When Li8NiPd3Si4 in P-43m is calculated with DFT-r2SCAN, the density is 4.53 g/cm³, the energy above competing phases is 25 meV/atom, the cohesive energy is 3.51 eV/atom and the states at Fermi level is 0.35 per eV per atom.
When InTaS3 in Pnma is calculated with r2SCAN+rVV10, the density is 5.88 g/cm³, the energy above competing phases is 120 meV/atom and the cohesive energy is 4.95 eV/atom.
We ran r2SCAN+rVV10 on B2P2H7F3 in P1 and found that its density is 1.57 g/cm³, its energy above competing phases is -16 meV/atom and its cohesive energy is 3.72 eV/atom.
When InZrSe3 in P-3m1 is calculated with r2SCAN+rVV10, the density is 5.45 g/cm³, the energy above competing phases is 18 meV/atom and the cohesive energy is 4.53 eV/atom.
When Ba2CaMg2PbSb3 in P-3m1 is calculated with DFT-r2SCAN, the density is 4.89 g/cm³, the energy above competing phases is 40 meV/atom and the cohesive energy is 3.21 eV/atom.
We ran DFT-r2SCAN on Hf2TiWAl3 in P6mm and found that its density is 9.30 g/cm³, its cohesive energy is 5.55 eV/atom and its states at Fermi level is 0.47 per eV per atom.
We ran DFT-r2SCAN on CdAsP in I212121 and found that its density is 5.06 g/cm³, its energy above competing phases is 30 meV/atom and its cohesive energy is 2.59 eV/atom.
We ran DFT-r2SCAN on Be2B2O5 in C2 and found that its density is 3.12 g/cm³, its energy above competing phases is 64 meV/atom and its cohesive energy is 6.50 eV/atom.
When AlHfNbO6 in P21/c is calculated with DFT-r2SCAN, the density is 6.88 g/cm³ and the cohesive energy is 6.98 eV/atom.
When Ti3SnO8 in P-4m2 is calculated with r2SCAN+U, the density is 4.48 g/cm³ and the energy above competing phases is 41 meV/atom.
When BiAlTeO6 in P-31c is calculated with DFT-r2SCAN, the density is 6.81 g/cm³, the energy above competing phases is -12 meV/atom and the cohesive energy is 4.63 eV/atom.
When ZrZn in Pm-3m is calculated with DFT-r2SCAN, the density is 7.08 g/cm³, the energy above competing phases is -30 meV/atom, the cohesive energy is 3.89 eV/atom and the states at Fermi level is 0.16 per eV per atom.